Computed values

| compound | space group | functional | result |
|---|---|---|---|
| Fe1 Ga1 Pd6 | P4/mmm | r2SCAN | ρλ figure of merit along the worst transport axis 12.7 ×10⁻¹⁶ Ω m²; degree of spin polarization of the current 41 % |
| Fe2 Ni1 Pt3 | P4/mmm | r2SCAN | average atomic basin volume of iron from Bader analysis 10.0 Å³; average atomic basin volume of nickel from Bader analysis 10.2 Å³; average atomic basin volume of platinum from Bader analysis 17.3 Å³ |
| Al2 Ca1 Ge2 | P6_3/mmc | r2SCAN | average atomic basin volume of calcium from Bader analysis 14.8 Å³; average atomic basin volume of aluminum from Bader analysis 9.1 Å³; average atomic basin volume of germanium from Bader analysis 37.7 Å³ |
| La2W3O12 (lanthanum(III) tungstate) | C2/c | r2SCAN | energy spacing of the two uppermost valence bands 0.00 eV |
| NaAlF4 | Cmcm | r2SCAN | bulk modulus B 74 GPa |
| Ni3MoO4(TeO3)2 | P212121 | r²SCAN+U | energy above the convex hull 0.0 meV/atom; density ρ 5.11 g/cm^3; formation enthalpy with spin-orbit coupling -1.418 eV/atom |
| Bi2 Cs6 Pd1 | R-3m | HSE06 | calculated minimum direct band gap 0.48 eV; bandgap calculated with spin–orbit coupling (SOC) 0.00 eV |
| Cl7 K3 Th1 | Cm | r²SCAN+rVV10 | energy spacing of the two uppermost valence bands 0.01 eV |